Calculated properties

RS-DDH predicts that gallium vanadate (GaVO4) (P2/c, No. 13) has a calculated bandgap energy of 2.68 eV.
PBEsol gives Ir4Co5Ni (P4/mmm, No. 123) a calculated bandgap energy of 0.00 eV.